Computed values

KCu₃O₂(AsO₄)₂ (space group C2/m) was studied in r²SCAN, where its band gap pressure coefficient equals -37.1 meV/GPa, its calculated ∂E_g/∂(ln V) equals 1.75 eV, its calculated rate of change of the minimum vertical gap with the natural logarithm of volume equals 1.49 eV, its d ln M/d ln V equals 0.03 and its incompressibility K equals 47.1 GPa.